Relaxed structures from a DFT study of Cd on Ga's site at the threading mixed (a+c) dislocation in GaN (P63mc)

They can include metastable forms and reference structures, such as a clean host or a free molecule. Learned potentials proposed many of the starting structures, and made any amorphous part.

The defect in the dipole's cell (CdGa335N336, charge -1), relaxed in r2SCAN:
672
Lattice="19.2073 -19.3712 2.4399 18.9034 19.3712 -3.2153 0 0 10.3674" pbc="T T T"
N 16.947 11.997 -1.874
N 20.161 11.987 -1.765
N 23.34 11.997 -1.801
N 15.477 14.847 -1.815
N 18.724 14.779 -1.663
N 21.705 9.204 -1.554
Ga 13.672 10.167 -1.553
N 21.921 14.769 -1.646
Ga 28.04 7.447 -1.508
Ga 26.449 10.162 -1.38
N 20.629 17.541 -1.436
N 17.452 17.579 -1.445
Ga 16.89 10.118 -1.282
Ga 15.338 12.948 -1.322
Ga 18.553 7.351 -1.151
Ga 24.905 7.426 -1.213
Ga 23.298 10.158 -1.158
Ga 24.936 12.917 -1.198
Ga 26.619 4.717 -1.125
Ga 21.757 7.374 -1.055
Ga 20.108 10.133 -1.122
Ga 18.572 12.901 -1.138
Ga 21.772 12.902 -1.108
Ga 17.155 15.703 -1.003
Ga 20.336 4.605 -0.915
Ga 23.514 4.641 -0.941
Ga 20.36 15.672 -0.944
Ga 28.59 2.092 -0.79
Ga 25.463 1.909 -0.689
Ga 19.084 18.453 -0.716
Ga 35.334 0.98 -0.63
Ga 32.201 1.268 -0.616
Ga 19.142 1.816 -0.616
Ga 22.304 1.863 -0.627
Ga 30.314 -0.508 -0.486
N 32.569 4.786 -0.372
Ga 21.061 -0.929 -0.288
Ga 24.223 -0.89 -0.315
Ga 27.364 -0.81 -0.331
N 7.076 4.642 -0.282
Ga 12.851 0.539 -0.126
Ga 34.169 3.788 -0.114
N 10.347 4.576 -0.115
N 8.857 7.398 -0.064
Ga 26.214 -3.631 0.027
Ga 9.883 0.842 0.028
Ga 3.566 0.92 0.048
Ga 6.731 0.913 0.036
N 31.303 -4.391 0.116
N 10.516 10.211 0.098
Ga 29.488 -3.551 0.243
N 12.112 7.327 0.217
Ga 16.794 -3.802 0.322
Ga 5.442 3.695 0.262
Ga 8.651 3.664 0.329
N 29.556 4.797 0.27
N 13.703 4.413 0.396
N 27.984 7.469 0.433
N 13.711 10.184 0.419
Ga 7.209 6.469 0.453
Ga 11.923 3.578 0.554
Ga 10.426 6.414 0.637
N 15.323 7.282 0.589
N 26.416 10.186 0.565
N 15.369 12.972 0.646
Ga 31.272 -6.287 0.723
N 12.205 -4.771 0.727
Ga 31.191 4.08 0.718
N 24.895 7.415 0.734
N 16.903 10.126 0.684
Ga 15.399 -6.589 0.838
N 26.597 4.687 0.817
N 18.56 7.326 0.813
N 20.091 10.15 0.84
N 23.298 10.182 0.8
N 18.562 12.929 0.822
N 21.747 12.938 0.846
N 24.902 12.957 0.751
N 10.646 -7.436 0.882
N 17.131 4.5 0.932
Ga 29.606 6.604 0.886
N 21.76 7.351 0.902
Ga 12.076 9.208 0.864
N 33.483 -1.651 0.997
N 20.364 4.566 1.045
N 23.528 4.609 1.01
Ga 13.67 6.29 1.014
N 17.128 15.734 0.957
N 20.322 15.71 1.012
Ga 13.846 -9.27 1.075
Ga 28.02 9.275 1.058
Ga 13.692 12.058 1.07
N 7.553 -7.385 1.226
Ga 13.847 -4.064 1.189
Ga 33.132 -3.531 1.246
N 28.649 2.008 1.16
Ga 15.271 9.176 1.186
N 19.042 18.497 1.237
Ga 12.276 -6.584 1.335
N 9.226 -4.663 1.262
N 35.356 1.034 1.329
N 32.235 1.343 1.323
N 19.171 1.768 1.343
N 22.337 1.825 1.331
N 25.501 1.867 1.269
Ga 26.499 6.534 1.313
Ga 24.887 9.248 1.338
Ga 16.933 11.982 1.346
N 30.296 -0.53 1.439
N 16.016 1.627 1.358
Ga 28.194 3.837 1.41
Ga 16.954 6.401 1.405
Ga 18.498 9.197 1.403
Ga 21.715 9.227 1.444
Ga 23.341 12.007 1.431
Ga 15.45 14.8 1.397
Ga 10.694 -9.239 1.501
N 6.161 -4.598 1.488
Ga 23.379 6.472 1.518
Ga 20.153 11.99 1.463
N 11.202 -1.985 1.562
N 24.248 -0.93 1.64
N 27.379 -0.857 1.619
Ga 15.627 3.5 1.604
Ga 20.183 6.441 1.55
Ga 18.7 14.748 1.557
Ga 21.901 14.745 1.585
N 8.058 -1.845 1.678
N 14.764 -1.37 1.708
N 17.906 -1.067 1.729
N 21.085 -0.972 1.669
Ga 35.142 -0.852 1.741
Ga 25.139 3.73 1.683
Ga 9.161 -6.505 1.774
Ga 10.829 -3.824 1.848
N 4.894 -1.827 1.754
N 12.834 0.568 1.805
Ga 18.819 3.646 1.751
Ga 22.001 3.697 1.773
N 34.145 3.869 1.819
Ga 17.429 17.537 1.779
Ga 20.601 17.512 1.791
Ga 32.114 -0.578 1.883
N 19.877 -3.755 2.027
N 23.035 -3.715 1.951
N 26.243 -3.675 1.989
N 3.593 0.946 2.003
N 6.756 0.942 1.99
N 9.896 0.883 1.98
Ga 27.158 1.033 1.991
Ga 30.357 1.475 2.028
N 23.068 -14.723 2.123
Ga 7.765 -3.707 2.128
Ga 17.675 0.822 2.112
Ga 20.811 0.907 2.085
Ga 23.973 0.949 2.051
Ga 33.848 2.017 2.128
N 19.9 -14.718 2.193
N 21.625 -6.489 2.194
N 24.817 -6.459 2.175
Ga 4.627 -3.692 2.245
N 29.51 -3.559 2.19
N 5.467 3.721 2.22
N 21.63 -11.979 2.273
N 24.826 -11.967 2.253
N 23.269 -9.224 2.264
N 26.484 -9.196 2.321
N 28.055 -6.397 2.325
N 16.773 -3.887 2.259
Ga 14.656 0.574 2.254
N 8.681 3.699 2.291
N 16.784 -14.653 2.387
N 18.477 -11.967 2.436
N 20.095 -9.246 2.364
N 18.476 -6.54 2.378
Ga 19.559 -1.887 2.446
Ga 22.721 -1.841 2.39
Ga 25.885 -1.79 2.384
Ga 29.052 -1.665 2.359
Ga 12.878 -1.4 2.406
Ga 9.705 -1.003 2.382
Ga 6.519 -0.931 2.446
N 7.23 6.488 2.413
Ga 19.606 -18.449 2.523
Ga 16.392 -2.04 2.538
Ga 3.346 -0.924 2.484
N 11.953 3.595 2.512
N 31.07 3.759 2.532
N 16.941 -9.256 2.624
N 10.458 6.431 2.604
Ga 21.475 -15.684 2.724
N 31.336 -6.289 2.701
Ga 21.495 -4.623 2.695
Ga 24.671 -4.583 2.672
Ga 11.562 1.7 2.712
Ga 2.044 1.847 2.731
Ga 8.384 1.817 2.722
Ga 5.211 1.85 2.708
Ga 18.337 -15.675 2.839
N 15.338 -11.934 2.757
Ga 23.239 -7.37 2.848
N 15.343 -6.562 2.776
Ga 27.929 -4.494 2.798
N 29.551 6.538 2.824
N 12.107 9.199 2.836
Ga 20.063 -12.919 2.944
Ga 23.223 -12.908 2.854
Ga 21.698 -10.153 2.942
Ga 24.874 -10.125 2.913
Ga 26.443 -7.325 2.902
Ga 18.391 -4.685 2.864
Ga 7.097 4.614 2.94
Ga 32.673 4.686 2.875
Ga 28.082 -10.111 3.036
N 13.791 -9.24 3.015
Ga 20.091 -7.41 2.956
N 13.73 -3.782 3.007
N 13.727 6.298 2.992
N 27.981 9.244 2.998
N 13.711 12.071 3.043
Ga 18.554 -10.162 3.123
Ga 29.677 -7.27 3.138
Ga 10.356 4.532 3.097
Ga 16.94 -12.884 3.182
N 12.206 -11.895 3.204
Ga 16.97 -7.441 3.24
N 33.114 -3.529 3.199
Ga 8.848 7.381 3.153
N 15.292 9.172 3.157
N 12.217 -6.527 3.275
Ga 15.319 -4.724 3.333
N 28.101 3.741 3.348
N 26.454 6.486 3.257
N 24.872 9.226 3.273
Ga 10.484 10.197 3.309
N 16.95 11.999 3.314
N 10.643 -9.205 3.441
Ga 31.358 -4.423 3.354
N 16.969 6.374 3.371
Ga 12.076 7.3 3.427
N 18.498 9.185 3.351
N 21.708 9.218 3.413
N 20.167 12.014 3.407
N 23.339 12.027 3.367
N 15.477 14.849 3.369
Ga 15.416 -10.143 3.452
N 15.538 3.514 3.533
Ga 29.701 4.745 3.514
N 20.16 6.411 3.494
N 23.358 6.434 3.456
N 18.724 14.783 3.518
N 21.921 14.775 3.54
Ga 13.832 -12.8 3.6
N 25.076 3.672 3.629
Ga 13.756 4.421 3.638
Ga 13.671 10.167 3.629
Ga 13.84 -7.445 3.673
N 9.107 -6.461 3.718
N 35.107 -0.81 3.692
N 18.765 3.61 3.706
N 21.949 3.651 3.727
Ga 28.043 7.45 3.675
N 20.629 17.544 3.748
N 17.452 17.581 3.737
N 10.738 -3.739 3.783
N 32.084 -0.564 3.819
Ga 15.293 7.292 3.8
Ga 26.456 10.163 3.813
Ga 12.267 -10.107 3.872
Ga 16.885 10.118 3.91
Ga 15.338 12.95 3.863
Ga 12.351 -4.728 3.972
N 20.755 0.855 4.038
N 23.91 0.892 4.007
N 27.092 0.971 3.951
N 30.291 1.358 3.967
Ga 18.547 7.351 4.045
Ga 24.913 7.427 3.984
Ga 20.09 10.149 4.012
Ga 23.32 10.177 3.977
Ga 24.937 12.924 3.995
Ga 10.707 -7.416 4.127
N 7.704 -3.654 4.074
N 17.622 0.781 4.06
N 33.842 2.095 4.076
Ga 17.086 4.555 4.145
Ga 26.62 4.717 4.058
Ga 21.759 7.365 4.084
Ga 18.574 12.907 4.056
Ga 21.774 12.91 4.089
N 4.578 -3.648 4.197
Ga 33.465 -1.725 4.218
N 14.618 0.546 4.187
Ga 17.155 15.705 4.181
Ga 20.359 15.675 4.24
N 22.669 -1.894 4.344
N 25.836 -1.849 4.339
N 28.977 -1.758 4.315
N 12.825 -1.327 4.342
N 9.648 -0.951 4.341
Ga 20.335 4.613 4.282
Ga 23.515 4.647 4.252
N 19.507 -1.942 4.401
N 3.296 -0.879 4.438
N 6.462 -0.882 4.402
Ga 28.591 2.092 4.393
N 19.629 -18.417 4.479
Ga 7.573 -7.386 4.47
Ga 9.253 -4.691 4.506
N 16.39 -2.118 4.488
Ga 25.463 1.911 4.493
Ga 19.084 18.454 4.468
N 21.445 -4.664 4.647
N 24.643 -4.619 4.631
Ga 35.336 0.977 4.553
Ga 32.202 1.267 4.567
Ga 15.989 1.71 4.581
Ga 19.143 1.819 4.568
Ga 22.304 1.867 4.558
N 21.493 -15.659 4.677
Ga 6.152 -4.62 4.722
Ga 30.314 -0.508 4.698
N 11.5 1.781 4.671
N 1.996 1.89 4.685
N 5.167 1.892 4.663
N 8.344 1.866 4.678
N 18.344 -15.64 4.788
N 23.232 -12.89 4.808
N 23.219 -7.387 4.803
N 18.316 -4.742 4.808
N 27.918 -4.545 4.768
Ga 11.149 -2.073 4.795
N 32.571 4.784 4.811
N 20.057 -12.901 4.893
N 21.684 -10.151 4.892
N 24.879 -10.122 4.871
N 20.047 -7.43 4.903
N 26.445 -7.342 4.866
Ga 8.026 -1.882 4.904
Ga 14.735 -1.287 4.944
Ga 21.061 -0.927 4.896
Ga 24.223 -0.889 4.868
Ga 27.364 -0.809 4.853
N 7.076 4.641 4.902
N 28.103 -10.112 5.001
Ga 4.865 -1.855 4.981
Ga 17.885 -1 4.951
N 16.913 -12.86 5.123
N 18.521 -10.161 5.067
N 29.71 -7.287 5.112
Ga 12.85 0.538 5.058
Ga 34.171 3.786 5.069
N 10.345 4.575 5.068
N 8.856 7.397 5.12
Ga 18.093 -17.505 5.242
N 16.904 -7.471 5.182
Ga 23.012 -3.677 5.178
Ga 26.214 -3.631 5.211
Ga 9.881 0.84 5.211
Ga 3.567 0.918 5.231
Ga 6.731 0.911 5.219
N 15.204 -4.814 5.271
N 31.303 -4.39 5.299
Ga 19.864 -3.711 5.259
N 10.511 10.21 5.281
Ga 19.953 -14.756 5.427
Ga 23.105 -14.752 5.353
N 15.363 -10.159 5.392
Ga 21.625 -6.461 5.426
Ga 24.801 -6.43 5.401
Ga 29.488 -3.551 5.427
Ga 5.442 3.694 5.445
N 12.109 7.326 5.401
N 13.768 -12.842 5.539
Ga 21.661 -11.991 5.506
Ga 24.838 -11.977 5.479
Ga 23.276 -9.215 5.494
Ga 26.472 -9.19 5.543
Ga 28.021 -6.376 5.543
Ga 16.794 -3.801 5.506
Ga 8.65 3.663 5.512
N 29.561 4.793 5.452
Ga 16.859 -14.706 5.628
Ga 20.122 -9.238 5.601
N 13.769 -7.479 5.613
Ga 18.498 -6.51 5.619
N 13.701 4.41 5.579
Ga 7.208 6.468 5.637
N 27.991 7.466 5.615
N 13.697 10.184 5.601
Ga 18.528 -11.986 5.675
Ga 11.921 3.576 5.737
N 12.211 -10.136 5.811
Ga 10.424 6.413 5.821
N 15.316 7.28 5.773
N 26.459 10.186 5.751
N 15.361 12.977 5.83
Ga 16.988 -9.267 5.865
Ga 31.272 -6.286 5.907
N 12.206 -4.769 5.91
Ga 31.194 4.075 5.901
N 24.898 7.415 5.93
N 16.858 10.127 5.87
N 19.912 10.253 5.907
N 23.458 10.279 5.866
N 24.921 12.989 5.941
Ga 15.403 -11.972 5.998
Ga 15.4 -6.588 6.021
N 26.602 4.684 6
N 21.768 7.143 5.977
N 18.558 7.327 6.008
Ga 12.068 9.207 6.048
N 21.746 12.938 6.043
N 18.541 12.966 6.012
N 10.646 -7.434 6.066
N 17.124 4.495 6.115
Ga 29.611 6.6 6.068
N 17.12 15.749 6.141
N 33.484 -1.65 6.181
N 20.342 4.525 6.238
N 23.547 4.575 6.201
Ga 13.667 6.287 6.197
Ga 28.042 9.271 6.244
N 20.321 15.716 6.197
Ga 13.847 -9.269 6.258
N 28.65 2.005 6.344
Ga 13.688 12.058 6.252
Ga 12.274 -11.932 6.447
N 7.552 -7.383 6.414
N 9.227 -4.662 6.446
Ga 13.848 -4.062 6.373
Ga 33.133 -3.53 6.43
Ga 15.25 9.174 6.371
N 19.041 18.5 6.422
Ga 12.277 -6.582 6.519
N 35.356 1.035 6.513
N 32.235 1.344 6.506
N 16.013 1.625 6.543
N 19.163 1.75 6.527
N 22.335 1.814 6.515
N 25.506 1.856 6.452
Ga 26.502 6.532 6.495
Ga 24.903 9.263 6.51
Ga 16.928 11.985 6.523
N 30.297 -0.531 6.623
Ga 28.198 3.835 6.593
Ga 16.952 6.399 6.587
Ga 18.477 9.214 6.576
Cd 21.706 9.229 6.631
Ga 20.127 11.994 6.637
Ga 23.362 12.012 6.607
Ga 15.447 14.803 6.58
Ga 10.697 -9.238 6.682
N 6.162 -4.595 6.668
N 11.201 -1.984 6.745
Ga 20.192 6.414 6.726
Ga 23.375 6.445 6.695
Ga 18.692 14.766 6.743
N 24.248 -0.933 6.823
N 27.38 -0.86 6.803
Ga 15.619 3.498 6.786
Ga 21.9 14.748 6.767
N 4.895 -1.825 6.937
N 8.058 -1.843 6.861
N 14.762 -1.372 6.891
N 17.903 -1.075 6.913
N 21.084 -0.978 6.853
Ga 35.143 -0.85 6.924
Ga 18.804 3.624 6.937
Ga 25.149 3.716 6.869
Ga 9.162 -6.503 6.96
Ga 10.83 -3.823 7.032
N 12.833 0.568 6.988
Ga 21.999 3.687 6.95
N 34.145 3.87 7.003
Ga 17.426 17.544 6.963
Ga 20.601 17.515 6.975
N 23.035 -3.717 7.134
Ga 32.115 -0.578 7.067
N 18.045 -17.454 7.196
N 19.876 -3.758 7.21
N 26.243 -3.676 7.173
N 3.593 0.947 7.187
N 6.755 0.943 7.174
N 9.896 0.884 7.163
Ga 23.973 0.945 7.234
Ga 27.161 1.028 7.175
Ga 30.357 1.473 7.212
N 23.068 -14.724 7.307
Ga 7.766 -3.704 7.311
Ga 17.67 0.811 7.297
Ga 20.808 0.9 7.269
Ga 33.847 2.017 7.312
N 19.901 -14.72 7.376
N 24.826 -11.968 7.437
N 23.269 -9.225 7.448
N 21.625 -6.49 7.378
N 24.816 -6.46 7.359
N 16.772 -3.89 7.443
Ga 4.629 -3.689 7.43
N 29.511 -3.56 7.374
Ga 14.654 0.572 7.438
N 5.467 3.721 7.403
N 21.63 -11.98 7.456
N 20.096 -9.247 7.547
N 26.482 -9.196 7.505
N 28.054 -6.397 7.508
Ga 29.053 -1.667 7.544
N 8.681 3.7 7.475
N 16.785 -14.654 7.571
N 18.477 -11.968 7.619
N 18.476 -6.541 7.561
Ga 19.557 -1.891 7.63
Ga 22.72 -1.843 7.574
Ga 25.885 -1.792 7.568
Ga 12.877 -1.4 7.59
Ga 9.705 -1.002 7.566
Ga 6.519 -0.93 7.63
N 7.23 6.489 7.597
Ga 19.607 -18.452 7.706
Ga 16.389 -2.044 7.722
Ga 3.346 -0.922 7.668
N 11.952 3.595 7.695
N 31.071 3.758 7.717
N 16.943 -9.257 7.807
N 10.458 6.431 7.788
Ga 21.476 -15.685 7.908
N 15.339 -11.936 7.94
N 31.332 -6.288 7.885
Ga 21.495 -4.624 7.879
Ga 24.671 -4.584 7.855
Ga 11.562 1.7 7.896
Ga 2.044 1.848 7.915
Ga 8.383 1.818 7.905
Ga 5.211 1.851 7.892
Ga 18.338 -15.676 8.023
Ga 23.223 -12.908 8.038
Ga 23.239 -7.371 8.032
N 15.344 -6.563 7.959
Ga 18.39 -4.687 8.048
Ga 27.928 -4.494 7.981
N 29.55 6.537 8.007
N 12.108 9.198 8.021
Ga 20.064 -12.92 8.128
Ga 21.698 -10.154 8.125
Ga 24.873 -10.125 8.097
Ga 20.091 -7.411 8.14
Ga 26.442 -7.325 8.086
Ga 7.097 4.614 8.124
Ga 32.673 4.686 8.059
Ga 28.079 -10.112 8.219
N 13.797 -9.24 8.197
N 13.732 -3.782 8.191
N 13.728 6.297 8.176
N 27.979 9.24 8.186
N 13.71 12.069 8.227
Ga 18.556 -10.163 8.306
Ga 29.675 -7.27 8.322
Ga 10.356 4.532 8.281
Ga 8.848 7.381 8.336
N 15.292 9.169 8.345
Ga 16.941 -12.885 8.365
N 12.21 -11.897 8.387
Ga 16.971 -7.442 8.423
N 33.11 -3.526 8.383
N 26.451 6.484 8.44
N 12.221 -6.526 8.458
Ga 15.319 -4.726 8.518
Ga 31.355 -4.422 8.537
N 28.1 3.741 8.532
N 18.514 9.195 8.546
N 24.853 9.234 8.466
Ga 10.485 10.197 8.494
Ga 15.419 -10.144 8.635
N 10.658 -9.206 8.622
N 16.972 6.373 8.553
Ga 12.077 7.3 8.611
N 15.538 3.514 8.718
Ga 29.701 4.744 8.698
N 20.177 6.409 8.69
N 23.339 6.432 8.654
Ga 13.834 -12.803 8.783
N 25.078 3.668 8.816
Ga 13.756 4.422 8.824
Ga 13.841 -7.447 8.857
N 9.115 -6.457 8.902
N 35.103 -0.804 8.876
N 18.762 3.605 8.894
N 21.949 3.642 8.907
N 10.74 -3.737 8.967
N 32.083 -0.563 9.003
Ga 15.295 7.291 8.984
Ga 12.276 -10.109 9.055
N 27.092 0.969 9.136
Ga 12.352 -4.728 9.156
N 17.621 0.778 9.245
N 20.754 0.852 9.223
N 23.91 0.889 9.191
N 30.29 1.358 9.151
Ga 10.711 -7.417 9.309
N 7.711 -3.643 9.257
N 33.84 2.098 9.261
Ga 17.086 4.555 9.329
N 4.579 -3.642 9.382
Ga 33.464 -1.723 9.401
N 14.619 0.546 9.371
N 22.669 -1.896 9.528
N 25.836 -1.85 9.523
N 28.977 -1.759 9.499
N 12.825 -1.327 9.526
N 9.65 -0.947 9.525
Ga 7.577 -7.384 9.648
N 19.507 -1.944 9.585
N 3.295 -0.875 9.622
N 6.463 -0.879 9.586
N 19.629 -18.415 9.662
Ga 9.255 -4.688 9.689
N 16.389 -2.119 9.673
N 21.445 -4.665 9.831
N 24.643 -4.619 9.815
Ga 15.989 1.71 9.764
N 5.167 1.893 9.847
N 21.493 -15.658 9.861
Ga 6.16 -4.604 9.907
N 11.501 1.783 9.855
N 1.996 1.892 9.869
N 8.344 1.867 9.862
N 18.344 -15.64 9.972
N 23.232 -12.89 9.992
N 23.219 -7.387 9.986
N 26.445 -7.342 10.05
N 18.316 -4.743 9.993
N 27.918 -4.546 9.952
Ga 11.15 -2.072 9.979
N 20.057 -12.901 10.077
N 21.684 -10.151 10.076
N 24.879 -10.122 10.055
N 20.047 -7.43 10.087
Ga 8.028 -1.877 10.089
Ga 14.735 -1.287 10.129
Ga 17.885 -1.002 10.135
N 28.104 -10.112 10.185
Ga 4.865 -1.851 10.165
N 16.913 -12.86 10.307
N 18.521 -10.162 10.251
N 29.71 -7.288 10.295
Ga 18.093 -17.504 10.426
N 16.904 -7.472 10.366
Ga 19.864 -3.713 10.443
Ga 23.012 -3.678 10.362
Ga 23.105 -14.752 10.536
N 15.204 -4.815 10.455
Ga 19.953 -14.755 10.611
N 15.362 -10.16 10.576
Ga 21.625 -6.462 10.61
Ga 24.801 -6.43 10.585
N 13.768 -12.843 10.723
Ga 21.661 -11.991 10.689
Ga 24.838 -11.977 10.663
Ga 23.276 -9.215 10.678
Ga 26.472 -9.19 10.727
Ga 28.021 -6.376 10.727
Ga 16.859 -14.706 10.812
Ga 20.122 -9.238 10.784
N 13.768 -7.48 10.797
Ga 18.497 -6.511 10.802
Ga 18.528 -11.986 10.859
N 12.209 -10.137 10.995
Ga 16.987 -9.267 11.049
Ga 15.403 -11.972 11.182
Ga 12.273 -11.933 11.631
N 18.044 -17.452 12.38
